Calculated properties

We ran PBEsol on Cs2GeF2Br3Cl (Fmm2) and found that its cell volume per atom is 30.5 Å^3/atom.
When rhombohedral KYTe₂ (R3̄m) is calculated with r2SCAN, the cell volume per atom is 35.7 Å^3/atom.
When tetragonal Sc₂Cu₂Sn (P4/mbm) is calculated with PBEsol, the cell volume per atom is 17.4 Å^3/atom.
When La2RuRh3Si2P2 (C2) is calculated with MACE-MPA-0 (machine-learned potential), the cell volume per atom is 17.2 Å^3/atom.
We ran r2SCAN on orthorhombic Zr₆Co₆Li₂Ni (Immm) and found that its cell volume per atom is 15.3 Å^3/atom.
We ran MACE-MPA-0 (machine-learned potential) on tetragonal TaVFe (P4/nbm) and found that its cell volume per atom is 14.1 Å^3/atom.
We ran PBEsol on tetragonal TiMo₂Al₂ (P4/mbm) and found that its cell volume per atom is 15.2 Å^3/atom.
When tetragonal Rh₆CoNiAl₈ (I4/mmm) is calculated with r2SCAN, the cell volume per atom is 12.8 Å^3/atom.